Simulation summary

compound & system & theory & remark & vertical level above valence band of orthorhombic Hf0.5Zr0.5O2 (charge +1 to 0) [eV] & relaxation energy after the vertical transition (charge +1 to 0) [eV] & vertical level above valence band of orthorhombic Hf0.5Zr0.5O2 (charge 0 to +1) [eV] & relaxation energy after the vertical transition (charge 0 to +1) [eV] & mass-weighted displacement ΔQ between the charge states (+1/0) [amu^½ Å] \\
\hline
single oxygen vacancy near the interface between (100)-oriented orthorhombic Hf$_{0.5}$Zr$_{0.5}$O$_2$ and the amorphous Al$_2$O$_3$ beneath it & interface 1, 2.1 Å deep in orthorhombic Hf$_{0.5}$Zr$_{0.5}$O$_2$, 2 bonds to Hf and 1 to Zr & hybrid DFT (HSE06) & one site in one model; this method missed its lab check & 5.43 & 0.99 & 3.35 & 1.09 & 3.4 \\